NaCl-type CaTe, ε_biax = +4.5% in the (110) plane, all other strains zero; PBE0; computed direct band gap 3.726 eV
TiBiSe2 (P-6m2, no. 187); rSCAN; magnetic moment 0.21 μB/atom
SrSnSO6 (P312, no. 149); r2SCAN+rVV10; atomic volume 12.7 Å3/atom
NaGaGe (P63/mmc); DFT-PBEsol; average electron effective mass 0.31 m_e
Cd3Pb2STe4 (R3m, no. 160), at the lattice parameters of Cd3Hg2STe4; DFT-PBEsol; lowest zone-centre optic mode frequency (negative when imaginary) -30.37 1/cm
Na2HgSiTe4 (I-42m, no. 121); MS2; average electron effective mass 0.16 m_e
ZrSn3S7Se (P3m1, no. 156); HSE06+D3(BJ); elastic tensor component C13 14.64 GPa; elastic tensor component C33 43.06 GPa; elastic tensor component C44 13.87 GPa; ν_VRH 0.232
Sc2Te (P63mc, no. 186); DFT-r2SCAN; D(E) averaged from about 0.2 eV below to about 0.2 eV above EF 1.321 states/eV per atom
SnSSe (I41md), +1% uniaxial strain along [110]; PET-MAD-S 1.6 (machine-learned potential); atomic volume 25.3 Å3/atom
Tl2ZrCl4IBr (Cm, no. 8); DD-r2SCANH; computed direct band gap 4.642 eV
Cd2Zn2S3Se (Cmm2, no. 35); Stillinger-Weber (force field) (remark: without LO-TO splitting); maximum zone-center phonon frequency (no LO-TO splitting) 436 1/cm
ScGaAl2N4 (Cm, no. 8); DFT-PBEsol; static εr 10.6
In2Al3As5 (I-4m2, no. 119), at a pressure of 1 GPa; CAM-B3LYP (remark: without LO-TO splitting); maximum zone-center phonon frequency (no LO-TO splitting) 396 1/cm
Ca6HfS8 (Fm-3m, no. 225); DFT-r2SCAN; average electron effective mass 0.57 m_e
3R-NbSe2 (R3m, no. 160), [11-20] axis strained uniaxially by -1.5%; r2SCAN+D3(BJ); D(E) averaged from about 0.2 eV below to about 0.2 eV above EF 0.896 states/eV per atom; Fermi-surface average of vF 2.395 10⁵ m/s; strain energy Es 2.155 meV atom⁻¹; longitudinal stress in uniaxial tension (+) or compression (−) -2.147 GPa
CdHg3Te4 (Amm2); DFT-r2SCAN; formation energy per atom -0.24 eV atom⁻¹
Mg5S3Te2 (Imm2, no. 44); DFT-r2SCAN; ⟨ε∞⟩ 4.411; directionally averaged long-wavelength refractive index 2.100
CsHF (C2/m, no. 12), [100] axis strained uniaxially by +1.5%; DFT-HSE06; computed bandgap energy 7.29 eV
CsRbLu2O4 (P-6m2, no. 187); DFT-HSE06; computed direct band gap 4.621 eV
MgHg4Se5 (R3m, no. 160); PET-MAD-S 1.6 (machine-learned potential); lowest zone-centre optic mode frequency (negative when imaginary) 17.66 1/cm
LiTiRhPb (F-43m, no. 216), [001] axis strained uniaxially by -0.5%; DFT-PBEsol; static εr 35.9
In4O5Te (C2/m, no. 12); DFT-HSE06; lowest zone-centre optic mode frequency (negative when imaginary) -87.19 1/cm
Rb2AuCl (R3m, no. 160); DFT-PBEsol; average electron effective mass 0.42 m_e
CaZn2WO6 (R3, no. 146); r2SCAN+D3(BJ); formation energy per atom -2.28 eV atom⁻¹